hybrid DFT (HSE06) predicts that B1 H1 O2 (No. 29) has a calculated minimum vertical gap between the valence and conduction bands of 9.43 eV.